| compound | symmetry | functional | bulk modulus B<sub>0</sub> [GPa] |
|---|---|---|---|
| rhombohedral InNi<sub>2</sub>BiSb<sub>2</sub> | R3m, #160 | PET-OMat-S (machine-learned potential) | 71 |